{"compound": "aminated m-HfO2(001) (3.8 μ-NH2 and 3.8 μ-OH per nm²)", "system": "reaction [C6H6N]* + HfCl4 → Cl* + [C6H6N]HfCl3 at a full inhibitor layer of aniline (bound by aniline + NH2* → C6H6N* + NH3; 3.8 per nm²), surface cell area 1.06 nm², p = 10 Pa", "method": "transition-state theory on ωB97M-V//r²SCAN+rVV10", "remark": "not checked against measurements; in the adsorbed product the ligand only bridges to the surface; the slab has a lower form; with estimated vibrations", "activation energy from the local Arrhenius slope for gaseous product desorption at 250 °C [eV]": 2.00, "base-10 logarithm of the product desorption rate constant in s⁻¹ at 250 °C": 0.0}